According to DFT-r2SCAN, Sn5C [Pc, No. 7] has a density of 5.39 g/cm³, an energy above competing phases of 75 meV/atom, a cohesive energy of 3.91 eV/atom and a states at Fermi level of 0.05 per eV per atom.